a-SiO₂ at a surface coverage of 4.1 OH/nm², reaction O-H* + O-GeMe3* → (O)2GeMe2* + CH4 (later ligand exchange; following O-H* + GeMe4 → O-GeMe3* + CH4; the grafted Ge is bonded to one O of the surface), lateral cell size 1.45 nm² / r2SCAN+rVV10 (remark: one patch of a glass that a learned potential made; so low a frequency is only rough) / lower bound on the transition state's imaginary frequency 170 cm-1